Crystal, System, Theory, Remark, Size of the quadrupole coupling C_Q of ²H (mean over 14 sites) [MHz], Size of the quadrupole coupling C_Q of ²H (lowest of 14 sites) [MHz], Size of the quadrupole coupling C_Q of ²H (highest of 14 sites) [MHz], Scatter (1σ) of the size of the quadrupole coupling C_Q of ²H (over 14 sites) [MHz]
a-In–Ga–Zn–O with cation ratio In:Ga:Zn = 10:1:1, H on metal at an O vacancy holding two H (charge 0), HSE06 on r2SCAN geometries, "such values missed their lab check, which had only other elements; a learned potential made the glass; some sites include a lasting rearrangement of the glass", 0.058, 0.028, 0.087, 0.017